First-principles data

1. Hf0.5Zr0.5O2:Ga (Pca2₁, 6.25% cation-site substitution, 1.56% of O sites vacant for charge balance), (001) film at -2% biaxial strain, one quasi-random Hf15Zr15Ga2O63 cell, uniform polarization reversal with oxygen crossing the cation planes, through Pbcm: r2SCAN (remark: not checked against measurements) energy barrier to polarisation reversal, ΔEb 132.9 meV per formula unit, energy of the switched state relative to the initial state, with the dopant sites unchanged 9.1 meV per formula unit, ferroelectric polarization Ps along c, half of the total reversal 2P_s 70.4 μC/cm²
2. cation-deficient wurtzite AlN with 6.25% of cation sites vacant to compensate Zr on 18.8% of cation sites, stress-free, one quasi-random Al36Zr9N48 cell, lowest unconstrained path found for polarization reversal in 48 formula units: r2SCAN (remark: not checked against measurements) energy barrier to polarisation reversal, ΔEb 54.1 meV per formula unit
3. wurtzite AlN with 41.7% Sc on the cation sublattice, (0001) film at -2% biaxial strain, one quasi-random Al28Sc20N48 cell, uniform polarization reversal through the layered hexagonal structure: HSE06 on r2SCAN+rVV10 geometries (remark: not checked against measurements) energy barrier to polarisation reversal, ΔEb 309.5 meV per formula unit
4. polar Pca2₁ phase of HfO2 with 6.25 cat.% Sc and 6.25 cat.% Ta, stress-free, one quasi-random Hf28Sc2Ta2O64 cell, uniform polarization reversal with the polar and spacer layers swapping roles: HSE06 on r2SCAN+rVV10 geometries (remark: not checked against measurements; may be too low, as this method's own top may lie elsewhere) energy barrier to polarisation reversal, ΔEb 40.4 meV per formula unit
5. wurtzite AlN with 8.33% In on the cation sublattice, (0001) film at -3% biaxial strain, one quasi-random Al44In4N48 cell, lowest unconstrained path found for polarization reversal in 48 formula units: PBEsol (remark: not checked against measurements) energy barrier to polarisation reversal, ΔEb 102.8 meV per formula unit
6. wurtzite ZnO doped with 25% Mg on the cation sites, with the dopants aligned in continuous columns along the c axis, stress-free, Zn36Mg12O48 cell, uniform polarization reversal through the layered hexagonal structure: PBEsol (remark: not checked against measurements) energy barrier to polarisation reversal, ΔEb 77.7 meV per formula unit, energy of the switched state relative to the initial state, with the dopant sites unchanged 0.0 meV per formula unit
7. Hf0.5Zr0.5O2, polar orthorhombic phase (Pca21), (001) film at 0% biaxial strain, one quasi-random Hf16Zr16O64 cell, uniform polarization reversal through the tetragonal structure: HSE06 on r2SCAN+rVV10 geometries (remark: not checked against measurements) energy barrier to polarisation reversal, ΔEb 61.9 meV per formula unit
8. O-deficient orthorhombic Pca2_1 HfO2 with uncompensated vacancies on 1.56% of the O sites, (001) film at -2% biaxial strain, Hf32O63 cell, uniform polarization reversal with oxygen crossing the cation planes, through Pbcm: r2SCAN+rVV10 (remark: not checked against measurements) energy barrier to polarisation reversal, ΔEb 138.5 meV per formula unit, energy of the switched state relative to the initial state, with the dopant sites unchanged 0.0 meV per formula unit, ferroelectric polarization Ps along c, half of the total reversal 2P_s 66.6 μC/cm²
9. Hf0.5Zr0.5O2:Y (Pca2₁, 6.25% cation-site substitution, 1.56% of O sites vacant for charge balance), (001) film at -1% biaxial strain, one quasi-random Hf15Zr15Y2O63 cell, uniform polarization reversal through the tetragonal structure: PBEsol (remark: not checked against measurements) energy barrier to polarisation reversal, ΔEb 42.3 meV per formula unit, energy of the switched state relative to the initial state, with the dopant sites unchanged 15.8 meV per formula unit, ferroelectric polarization Ps along c, half of the total reversal 2P_s 51.9 μC/cm²
10. w-Al0.75Sc0.25N:(Zn,O) with Zn substituting 8.33% of cations and O substituting 8.33% of anions, stress-free, one quasi-random Al32Sc12Zn4N44O4 cell, uniform polarization reversal through the layered hexagonal structure: r2SCAN (remark: not checked against measurements) energy barrier to polarisation reversal, ΔEb 143.9 meV per formula unit, energy of the switched state relative to the initial state, with the dopant sites unchanged 24.4 meV per formula unit
11. ZrO2, polar orthorhombic phase (Pca21), (001) film at -3% biaxial strain, uniform polarization reversal through the tetragonal structure: LDA (remark: not checked against measurements) energy barrier to polarisation reversal, ΔEb 39.1 meV per formula unit, ferroelectric polarization Ps along c, half of the total reversal 2P_s 64.9 μC/cm²
12. wurtzite AlN co-doped with Mg (16.7% of cation sites) and Zr (16.7% of cation sites), stress-free, one quasi-random Al32Mg8Zr8N48 cell, lowest unconstrained path found for polarization reversal in 48 formula units: HSE06 on r2SCAN+rVV10 geometries (remark: not checked against measurements) energy barrier to polarisation reversal, ΔEb 57.1 meV per formula unit
13. wurtzite Ga0.75Sc0.25N with 4.17% Lu on the cation sublattice, stress-free, one quasi-random Ga34Sc12Lu2N48 cell, lowest unconstrained path found for polarization reversal in 48 formula units: r2SCAN+rVV10 (remark: not checked against measurements) energy barrier to polarisation reversal, ΔEb 88.5 meV per formula unit
14. polar orthorhombic (Pca21) Hf0.5Zr0.5O2 with uncompensated vacancies on 1.56% of the O sites, stress-free, one quasi-random Hf16Zr16O63 cell, uniform polarization reversal with the polar and spacer layers swapping roles: r2SCAN+rVV10 (remark: not checked against measurements) energy barrier to polarisation reversal, ΔEb 61.1 meV per formula unit, energy of the switched state relative to the initial state, with the dopant sites unchanged 8.2 meV per formula unit, ferroelectric polarization Ps along c, half of the total reversal 2P_s 54.3 μC/cm²
15. polar Pca2₁ phase of Hf0.5Zr0.5O2 with 12.5 cat.% Y and 12.5 cat.% Nb, stress-free, one quasi-random Hf12Zr12Y4Nb4O64 cell, lowest unconstrained path found for polarization reversal in 32 formula units: HSE06 on r2SCAN+rVV10 geometries (remark: not checked against measurements) energy barrier to polarisation reversal, ΔEb 13.5 meV per formula unit
16. w-Al0.75Sc0.25N:(Mg,O) with Mg substituting 2.08% of cations and O substituting 2.08% of anions, stress-free, one quasi-random Al35Sc12MgN47O cell, uniform polarization reversal through the layered hexagonal structure: HSE06 on r2SCAN+rVV10 geometries (remark: not checked against measurements) energy barrier to polarisation reversal, ΔEb 118.7 meV per formula unit
17. polar Pca2₁ phase of ZrO2 with 3.12 cat.% Lu and 3.12 cat.% Ta, stress-free, one quasi-random Zr30LuTaO64 cell, lowest unconstrained path found for polarization reversal in 32 formula units: LDA (remark: not checked against measurements) energy barrier to polarisation reversal, ΔEb 31.2 meV per formula unit
18. wurtzite AlN with 50% Sc on the cation sublattice, (0001) film at 0% biaxial strain, one quasi-random Al24Sc24N48 cell, lowest unconstrained path found for polarization reversal in 48 formula units: r2SCAN+rVV10 (remark: not checked against measurements) energy barrier to polarisation reversal, ΔEb 37.8 meV per formula unit
19. polar orthorhombic (Pca21) HfO2 with Te on 3.12% of the cation sites, stress-free, one quasi-random Hf31TeO64 cell, lowest unconstrained path found for polarization reversal in 32 formula units: LDA (remark: not checked against measurements) energy barrier to polarisation reversal, ΔEb 62.6 meV per formula unit
20. ZrO2:Gd (Pca2₁, 6.25% cation-site substitution, 1.56% of O sites vacant for charge balance), (111) film at +2% biaxial strain, one quasi-random Zr30Gd2O63 cell, lowest unconstrained path found for polarization reversal in 32 formula units: PBEsol (remark: not checked against measurements) energy barrier to polarisation reversal, ΔEb 3.2 meV per formula unit
21. Pca2_1 HfO2:(Al,Ge) with 12.5% Al and 6.25% Ge on the cation sublattice and 3.12% charge-compensating V_O on the O sublattice, stress-free, one quasi-random Hf26Al4Ge2O62 cell, uniform polarization reversal through the tetragonal structure: PBEsol (remark: not checked against measurements; the polar phase is strongly distorted; the tetragonal structure is distorted) energy barrier to polarisation reversal, ΔEb 38.3 meV per formula unit, energy of the switched state relative to the initial state, with the dopant sites unchanged 21.1 meV per formula unit, ferroelectric polarization Ps along c, half of the total reversal 2P_s 33.2 μC/cm²
22. ZrO2:Sr (Pca2₁, 3.12% cation-site substitution, 1.56% of O sites vacant for charge balance), (001) film at 0% biaxial strain, one quasi-random Zr31SrO63 cell, lowest unconstrained path found for polarization reversal in 32 formula units: r2SCAN (remark: not checked against measurements) energy barrier to polarisation reversal, ΔEb 32.1 meV per formula unit
23. wurtzite AlN with 33.3% Sc on the cation sublattice, (0001) film at +1% biaxial strain, one quasi-random Al32Sc16N48 cell, uniform polarization reversal through the layered hexagonal structure: r2SCAN (remark: not checked against measurements) energy barrier to polarisation reversal, ΔEb 178.9 meV per formula unit, energy of the switched state relative to the initial state, with the dopant sites unchanged 1.3 meV per formula unit
24. polar Pca2₁ phase of HfO2 with 6.25 cat.% Gd and 6.25 cat.% Nb, stress-free, one quasi-random Hf28Gd2Nb2O64 cell, lowest unconstrained path found for polarization reversal in 32 formula units: LDA (remark: not checked against measurements; its saddle is one of uniform reversal) energy barrier to polarisation reversal, ΔEb 51.1 meV per formula unit
25. polar Pca2₁ phase of ZrO2 with 3.12 cat.% Y and 3.12 cat.% Ta, stress-free, one quasi-random Zr30YTaO64 cell, uniform polarization reversal through the tetragonal structure: LDA (remark: not checked against measurements) energy barrier to polarisation reversal, ΔEb 36.3 meV per formula unit, energy of the switched state relative to the initial state, with the dopant sites unchanged -1.7 meV per formula unit, ferroelectric polarization Ps along c, half of the total reversal 2P_s 56.1 μC/cm²
26. wurtzite AlN with 8.33% Lu on the cation sublattice, (0001) film at +3% biaxial strain, one quasi-random Al44Lu4N48 cell, lowest unconstrained path found for polarization reversal in 48 formula units: HSE06 on r2SCAN+rVV10 geometries (remark: not checked against measurements) energy barrier to polarisation reversal, ΔEb 63.4 meV per formula unit
27. wurtzite AlN with 25% Sc on the cation sublattice, stress-free, one quasi-random Al36Sc12N48 cell, uniform polarization reversal through the layered hexagonal structure: r2SCAN (remark: not checked against measurements) energy barrier to polarisation reversal, ΔEb 126.8 meV per formula unit, energy of the switched state relative to the initial state, with the dopant sites unchanged 4.0 meV per formula unit
28. Hf0.5Zr0.5O2:Sc (Pca2₁, 6.25% cation-site substitution, 1.56% of O sites vacant for charge balance), (001) film at -3% biaxial strain, one quasi-random Hf15Zr15Sc2O63 cell, uniform polarization reversal through the tetragonal structure: LDA (remark: not checked against measurements) energy barrier to polarisation reversal, ΔEb 38.4 meV per formula unit, energy of the switched state relative to the initial state, with the dopant sites unchanged 6.7 meV per formula unit, ferroelectric polarization Ps along c, half of the total reversal 2P_s 59.8 μC/cm²
29. Pca2_1 Hf0.5Zr0.5O2:(Gd,Ti) with 6.25% Gd and 3.12% Ti on the cation sublattice and 1.56% charge-compensating V_O on the O sublattice, stress-free, one quasi-random Zr15Hf14Gd2TiO63 cell, uniform polarization reversal with oxygen crossing the cation planes, through Pbcm: r2SCAN+rVV10 (remark: not checked against measurements) energy barrier to polarisation reversal, ΔEb 137.4 meV per formula unit, energy of the switched state relative to the initial state, with the dopant sites unchanged 9.9 meV per formula unit, ferroelectric polarization Ps along c, half of the total reversal 2P_s 67.4 μC/cm²
30. polar orthorhombic (Pca21) Hf0.5Zr0.5O2 with Si on 6.25% of the cation sites and uncompensated vacancies on 3.12% of the O sites, stress-free, one quasi-random Hf15Zr15Si2O62 cell, uniform polarization reversal with oxygen crossing the cation planes, through Pbcm: r2SCAN (remark: not checked against measurements; the polar phase is strongly distorted) energy barrier to polarisation reversal, ΔEb 199.3 meV per formula unit, energy of the switched state relative to the initial state, with the dopant sites unchanged 26.4 meV per formula unit, ferroelectric polarization Ps along c, half of the total reversal 2P_s 80.1 μC/cm²
31. polar o-ZrO2 co-doped with cation-site Nb (3.12%) and anion-site N (1.56%), stress-free, one quasi-random Zr31NbO63N cell, uniform polarization reversal through the tetragonal structure: HSE06 on r2SCAN+rVV10 geometries (remark: not checked against measurements) energy barrier to polarisation reversal, ΔEb 37.9 meV per formula unit
32. HfO2 (polar orthorhombic, Pca2_1) with Si on 6.25% of cation sites, dopants filling adjacent cation planes in turn, the planes perpendicular to the orthorhombic c axis of the polar phase, stress-free, Hf30Si2O64 cell, lowest unconstrained path found for polarization reversal in 32 formula units: HSE06 on r2SCAN+rVV10 geometries (remark: not checked against measurements) energy barrier to polarisation reversal, ΔEb 19.5 meV per formula unit